We ran LDA on Ni substituting for Co in PtCoO2 [R-3m] (25% Ni) (remark: doubtful) and found that its density of states within about 0.4 eV of the Fermi level is 0.402 states/eV per atom.

We ran PBEsol+SOC on ScRhPt2 [No. 123] and found that its density of states within about 0.4 eV of the Fermi level is 0.804 states/eV per atom.

When Co4IrPtCu4Al6 [No. 42] is calculated with LDA, the density of states within about 0.4 eV of the Fermi level is 0.540 states/eV per atom.

When the point defect Sb_S (next to 1 Cu and 3 Ti) in Cu2Ti3CrS8 [No. 166] (substitution level 1/16) is calculated with HSE06 (remark: not the ground state), the density of states within about 0.4 eV of the Fermi level is 0.176 states/eV per atom and the largest spin moment on one atom is 2.988 μB.